When the point defect F_Te in La2O2Te (I4/mmm, tetragonal) is calculated with r2SCAN with HSE06 band edges, the no. of unpaired electrons for defect charge +1 is 0.00 and the no. of unpaired electrons for defect charge 0 is 1. When Zn vacancy in CuZnGaSe3 (Cm) is calculated with r2SCAN with HSE06 band edges (remark: further charges may be stable), the no. of unpaired electrons for defect charge -1 is 1 and the no. of unpaired electrons for defect charge -2 is 0.00.